Computed values

formula	space group	system	functional	remark	result
monoclinic HfZrGe₂O₈	#8	under an applied pressure of 10 GPa	SevenNet-l3i5 (machine-learned potential)	-	average volume per atom 12.0 Å3/atom
Hf4InC2As	P-6m2	-	MACE-MPA-0 (machine-learned potential)	-	average volume per atom 16.8 Å3/atom
magnesium metasilicate ilmenite	-	+4.5% uniaxial strain parallel to [0001]	PET-OMAD-S (machine-learned potential)	-	E_strain 17.14 meV per atom; uniaxial stress σ (positive in tension) 13.38 GPa
Y2PdAg	P4/mmm	-1% biaxial strain in the (110) plane	optPBE-vdW	-	minimum optical phonon frequency ω_min at the Γ point (imaginary modes negative) 77.75 cm-1
MgCdSSe	Pmm2	-	r2SCAN meta-GGA	-	polycrystalline shear modulus in the Voigt-Reuss-Hill approximation 17.60 GPa; modulus of elasticity (Hill average) 47.76 GPa; isotropic Poisson ratio (VRH) 0.357; longitudinal sound velocity vl (polycrystalline) 4.444 km/s; transverse wave speed cT in a polycrystalline solid 2.096 km/s
hexagonal Sc₃CoAl₃Sn₂	#189	-	MACE-MPA-0 (machine-learned potential)	-	minimum optical phonon frequency ω_min at the Γ point (imaginary modes negative) 109.0 cm-1
monoclinic Sr₂Ca₂Mg₂P₂BiSb	#8	-	DFT-LDA	-	average volume per atom 27.3 Å3/atom
alpha-silver gallate	-	-	DFT (PBEsol)	doubtful	static dielectric constant κ 11.4